low-density a-InGaZnO$_{4}$ (5.53 g/cm³) with interstitial H (mean over samples, Fermi level at the conduction band minimum, against ½H2) was studied in DD-PBE0 (remark: a learned potential made the glass; the activation energy is too high, to judge by measurements), where its lowest formation energy plus long-range migration barrier (charge +1) equals 0.85 eV. hydrogen interstitial defect in a-In-Ga-O, In/Ga = 2/1 (180-atom sample no. 5, Fermi level at the conduction band minimum, against ½H2) was studied in HSE06 (relaxed in HSE06) (remark: a learned potential made the glass; the activation energy is too high, to judge by measurements), where its lowest formation energy plus long-range migration barrier (charge +1) equals 0.09 eV.